Simulation summary

interstitial proton attached to O at the 180° domain wall lying in the (100) plane of the polar o-phase (Pca2₁) of ZrO$_{2}$, no sign change of the tetragonal X$_{2}$⁻ mode, polar layers in register, net charge +1, defect at fractional position (0.25, 0.75, 0.25) of the nonpolar parent, O site with CN = 3, wall area 51 Å² per defect by LDA on r2SCAN+rVV10 geometries (remark: not checked against measurements; uncorrected for its images' field, which can attract the wall) → abs(ΔE) between the two domains 0.004 eV
La in place of Hf paired with a vacancy of O at the 180° domain wall on (100) in polar orthorhombic (Pca21) HfO2, with the tetragonal pattern reversed and the polar layers in register, charge +1, defect at (0, 0, 0) and (0.25, -0.25, 0.25) of the non-polar parent's cell, 3-fold O site, one defect per 51 Å² of wall by PBEsol on r2SCAN+rVV10 geometries (remark: not checked against measurements; the defect's form is only metastable; uncorrected for its images' field, which can attract the wall) → abs(ΔE) between the two domains 0.013 eV
Si dopant on the Hf site at the 180° (100) domain wall in orthorhombic Pca2_1 Hf$_{0.5}$Zr$_{0.5}$O$_{2}$, tetragonal motif maintained, polar layers lined up, layer-by-layer cation alternation along the c axis, 0 charge state, defect at x = 0, y = 0, z = 0 of the nonpolar parent cell, 1 defect per 51 Å² of domain wall by r2SCAN on r2SCAN+rVV10 geometries (remark: not checked against measurements; the defect partly reverses its neighbours) → abs(ΔE) between the two domains 0.013 eV
Y substituting for Al at the 180° domain wall on (21$\bar{3}$0) in wurtzite AlN, IDB*, 1 kink/2½ cells, kinks shift with the DW step, ε$_{biaxial}$ = -2% ⊥ polar axis, q = 0, 1 defect/81 Å² of DW by HSE06 on r2SCAN+rVV10 geometries (remark: not checked against measurements) → abs(ΔE) between the two domains 0.000 eV
vacancy of oxygen at the 180-degree domain wall on (100) in polar orthorhombic (Pca21) HfO$_{2}$, no sign change of the tetragonal X$_{2}$⁻ mode, polar layers in register, net charge +2, defect at fractional position (0.25, 0.25, 0.25) of the nonpolar parent, O site with CN = 4, wall area 51 Å² per defect by HSE06 on r2SCAN+rVV10 geometries (remark: not checked against measurements; uncorrected for its images' field, which can attract the wall) → abs(ΔE) between the two domains 0.017 eV
Ba substituting for Al at the 180° domain wall on (10$\bar{1}$0) in wurtzite AlN, inversion boundary IDB* with zigzag structure, defect with q = -1, periodic wall area 93 Å² per defect by r2SCAN+rVV10 (remark: not checked against measurements; uncorrected for its images' field, which can attract the wall) → abs(ΔE) between the two domains 0.000 eV
La in place of Hf at the 180° domain wall on (110) in polar orthorhombic (Pca21) Hf0.5Zr0.5O2, with the tetragonal pattern reversed and the polar layers in register, cations ordered in planes that alternate along c, charge -1, defect at (0, 0, 0) of the non-polar parent's cell, one defect per 74 Å² of wall by HSE06 on r2SCAN+rVV10 geometries (remark: not checked against measurements; uncorrected for its images' field, which can attract the wall) → abs(ΔE) between the two domains 0.003 eV
Y in place of Zr paired with a vacancy of O at the 180° domain wall on (100) in polar orthorhombic (Pca21) ZrO2, with the tetragonal pattern reversed and the polar layers in register, charge +1, defect at (0, 0, 0) and (0.25, -0.25, 0.25) of the non-polar parent's cell, 3-fold O site, one defect per 51 Å² of wall by HSE06 on r2SCAN+rVV10 geometries (remark: not checked against measurements; the defect changes its form as the wall passes; uncorrected for its images' field, which can attract the wall) → abs(ΔE) between the two domains 0.001 eV
Al in place of Zr paired with a vacancy of O at the 180° domain wall on (100) in polar orthorhombic (Pca21) ZrO2, with the tetragonal pattern reversed and the polar layers in register, charge +1, defect at (0, 0, 0) and (0.25, -0.25, -0.25) of the non-polar parent's cell, 3-fold O site, one defect per 51 Å² of wall by r2SCAN+rVV10 (remark: not checked against measurements; the defect partly reverses its neighbours; the defect changes its form as the wall passes; uncorrected for its images' field, which can attract the wall) → abs(ΔE) between the two domains 0.369 eV
Ta in place of Hf paired with N in place of O at the 180° domain wall on (010) in polar orthorhombic (Pca21) Hf0.5Zr0.5O2, with the tetragonal pattern kept and the polar layers in register, cations ordered in planes that alternate along c, charge 0, defect at (0, 0, 0) and (0.25, -0.25, 0.25) of the non-polar parent's cell, 3-fold O site, one defect per 53 Å² of wall by PBEsol on r2SCAN+rVV10 geometries (remark: not checked against measurements) → abs(ΔE) between the two domains 0.391 eV
vacancy of oxygen at the 180-degree domain wall on (100) in polar orthorhombic (Pca21) ZrO$_{2}$, with the tetragonal pattern reversed and the polar layers in register, charge 0, defect at (0.25, 0.75, 0.25) of the non-polar parent's cell, 3-fold O site, one defect per 51 Å² of wall by r2SCAN on r2SCAN+rVV10 geometries (remark: not checked against measurements) → abs(ΔE) between the two domains 0.000 eV
Y dopant on the Hf site at the 180° (100) domain wall in orthorhombic Pca2_1 Hf$_{0.5}$Zr$_{0.5}$O$_{2}$, tetragonal motif maintained, polar layers lined up, layer-by-layer cation alternation along the c axis, -1 charge state, defect at x = 0, y = 0, z = 0 of the nonpolar parent cell, 1 defect per 51 Å² of domain wall by r2SCAN+rVV10 (remark: not checked against measurements; the two domains differ here, though by symmetry they shouldn't; uncorrected for its images' field, which can attract the wall) → abs(ΔE) between the two domains 0.034 eV
Y in place of Hf paired with a vacancy of O at the head-to-tail 90° domain wall on (011) in polar orthorhombic (Pca21) HfO2, a twin that exchanges b and c, by the operation (a,c,b), charge +1, defect at (0, 0, 0) and (0.25, -0.25, -0.25) of the non-polar parent's cell, 3-fold O site, one defect per 74 Å² of wall by r2SCAN on r2SCAN+rVV10 geometries (remark: not checked against measurements; the periodic cell distorts the wall's potential step; uncorrected for its images' field, which can attract the wall) → abs(ΔE) between the two domains 0.001 eV
Si dopant on the Zr site at the 180° (100) domain wall in orthorhombic Pca2_1 ZrO$_{2}$, with the tetragonal pattern reversed and the polar layers in register, charge 0, defect at (0, 0, 0) of the non-polar parent's cell, one defect per 51 Å² of wall by PBEsol on r2SCAN+rVV10 geometries (remark: not checked against measurements; the defect partly reverses its neighbours; the two domains differ here, though by symmetry they shouldn't) → abs(ΔE) between the two domains 0.026 eV
Ti dopant on the Hf site at the 180° (100) domain wall in orthorhombic Pca2_1 HfO$_{2}$, tetragonal mode in phase across the wall, in-register polar layers, 0 charge state, defect position (0, 0, 0) in nonpolar parent cell units, one defect every 51 Å² of wall by LDA on r2SCAN+rVV10 geometries (remark: not checked against measurements) → abs(ΔE) between the two domains 0.001 eV
Al dopant on the Hf site at the 180° (010) domain wall in orthorhombic Pca2_1 Hf$_{0.5}$Zr$_{0.5}$O$_{2}$, with the tetragonal pattern kept and the polar layers in register, cations ordered in planes that alternate along c, at -2% biaxial strain across the polar axis, charge -1, defect at (0, 0, 0) of the non-polar parent's cell, one defect per 53 Å² of wall by LDA on r2SCAN+rVV10 geometries (remark: not checked against measurements; the periodic cell distorts the wall's potential step; uncorrected for its images' field, which can attract the wall) → abs(ΔE) between the two domains 0.012 eV
Mg substituting for Al at the 180° domain wall on (10$\bar{1}$0) in wurtzite AlN, IDB*-type zigzag wall, -2% biaxial c-plane strain, defect charge -1, wall area per defect 92 Å² by HSE06 on r2SCAN+rVV10 geometries (remark: not checked against measurements; uncorrected for its images' field, which can attract the wall) → abs(ΔE) between the two domains 0.000 eV
a vacancy of O at the 180° domain wall on (100) in polar orthorhombic (Pca21) Hf0.5Zr0.5O2, with the tetragonal pattern kept and the polar layers in register, cations ordered in planes that alternate along c, charge +2, defect at (0.25, 0.75, 0.25) of the non-polar parent's cell, 3-fold O site, one defect per 51 Å² of wall by r2SCAN+rVV10 (remark: not checked against measurements; the defect changes its form as the wall passes; the periodic cell distorts the wall's potential step; uncorrected for its images' field, which can attract the wall) → abs(ΔE) between the two domains 0.069 eV
Ta_Li defect at the (11$\bar{2}$0) 180° domain wall in R3c LiNbO$_{3}$, on the Y wall with the defect in charge state +4 at (0.25, 0.25, 0.25) of the paraelectric parent's rhombohedral cell, one defect every 82 Å² of wall by r2SCAN on r2SCAN+rVV10 geometries (remark: not checked against measurements; uncorrected for its images' field, which can attract the wall) → abs(ΔE) between the two domains 0.000 eV
Gd on the Hf sublattice paired with a missing O atom at the 180° ferroelectric domain wall on (010) in polar orthorhombic (Pca2₁) HfO$_{2}$, X$_{2}$^- mode changes sign across the DW, polar layers unshifted (locally Pbca), q = +1, pair at (0, 0, 0) and (0.25, -0.25, -0.25) in the nonpolar reference cell, O_3c site, 1 pair/53 Å² of DW by r2SCAN on r2SCAN+rVV10 geometries (remark: not checked against measurements; the defect partly reverses its neighbours; the defect changes its form as the wall passes; the defect's form is only metastable; uncorrected for its images' field, which can attract the wall) → abs(ΔE) between the two domains 0.219 eV
La on the Zr sublattice paired with a missing O atom at the 180° ferroelectric domain wall on (010) in polar orthorhombic (Pca2₁) ZrO$_{2}$, tetragonal mode unflipped at the wall, zero polar-layer shift, total defect charge +1, sites (0, 0, 0) and (-0.25, -0.25, -0.25) of the nonpolar prototype cell, 3-fold O site, areal pair density 1/(54 Å²) by HSE06 on r2SCAN+rVV10 geometries (remark: not checked against measurements; the defect's form is only metastable; uncorrected for its images' field, which can attract the wall; the defect changes its form as the wall passes) → abs(ΔE) between the two domains 0.235 eV
Mg dopant on the Hf site at the 180° (010) domain wall in orthorhombic Pca2_1 Hf$_{0.5}$Zr$_{0.5}$O$_{2}$, tetragonal motif maintained, polar layers lined up, layer-by-layer cation alternation along the c axis, -2 charge state, defect at x = 0, y = 0, z = 0 of the nonpolar parent cell, 1 defect per 53 Å² of domain wall by r2SCAN+rVV10 (remark: not checked against measurements; uncorrected for its images' field, which can attract the wall) → abs(ΔE) between the two domains 0.000 eV
Sc dopant on the Hf site at the 180° (100) domain wall in orthorhombic Pca2_1 HfO$_{2}$, tetragonal mode in phase across the wall, in-register polar layers, -1 charge state, defect position (0, 0, 0) in nonpolar parent cell units, one defect every 51 Å² of wall by LDA on r2SCAN+rVV10 geometries (remark: not checked against measurements; uncorrected for its images' field, which can attract the wall) → abs(ΔE) between the two domains 0.002 eV
Al in place of Hf paired with a vacancy of O at the 180° domain wall on (010) in polar orthorhombic (Pca21) HfO2, with the tetragonal pattern kept and the polar layers in register, charge +1, defect at (0, 0, 0) and (-0.25, -0.25, -0.25) of the non-polar parent's cell, 3-fold O site, one defect per 53 Å² of wall by r2SCAN+rVV10 (remark: not checked against measurements; the defect partly reverses its neighbours; uncorrected for its images' field, which can attract the wall) → abs(ΔE) between the two domains 0.697 eV